alpha-quartz SiO2, hydrogen–oxygen defect pair (H_i–O_i), charge -1, atom: O with 2 Si at 1.58 to 1.72 Å, part of the defect by r²SCAN → ground-state partial charge on oxygen from Bader analysis -1.60 e, Bader charge difference Δq of O (defective minus pristine crystal) 0.02 e
amorphous phase of InGaZnO4 (3 K/ps quench), O atom (bonded to 3 In and 1 Ga; 3.90 Å from the defect) at interstitial H (charge -1; as a hydroxyl; nearest metals Ga at 2.4 Å, In at 2.5 Å, In at 2.8 Å, In at 3.2 Å and Zn at 3.3 Å) by HSE06 on r²SCAN geometries (remark: such values missed their lab check; a learned potential made the glass; it may ionize in a larger cell; metals trap two of the electrons, and in HSE06 such forms are almost never as stable as charge +1; includes a lasting rearrangement of the glass) → C_Q (e²qQ/h) of ¹⁷O 2.94 MHz